Calculations on Zr substituting for Si in orthorhombic Si$_2$CN$_4$ [Aea2, #41] with DD-RSH-CAM (remark: this charge state isn't settled) yield a distance from the Zr atom to its nearest neighbour, N (charge -2) of 2.08 Å, a displacement of the Zr atom from the lattice site (charge -2) of 0.65 Å, a distance from the Zr atom to its nearest neighbour, N (charge -3) of 2.05 Å and a displacement of the Zr atom from the lattice site (charge -3) of 0.50 Å.